First-principles data

[r2SCAN+rVV10] SnTeSe3 (space group No. 186): nearest-neighbour Sn–Se distance = 2.75 Å, nearest-neighbour Te–Se distance = 2.83 Å
[DFT (r2SCAN)] SrIrF5 (space group C2/c): linear pressure coefficient of Eg = 40.3 meV/GPa, calculated band gap volume deformation potential = -2.73 eV, calculated volume deformation potential of the minimum direct band gap = -2.73 eV, bulk modulus = 67.9 GPa
[r2SCAN+U+rVV10] LiCaMnCl5 (space group No. 15): average manganese spin moment with its induced spin polarisation included = 5 μB
[r2SCAN+U] ferric orthophosphate (space group No. 7): mean Fe Bader volume = 9.9 Å3, mean P Bader volume = 2.8 Å3, mean O Bader volume = 18.8 Å3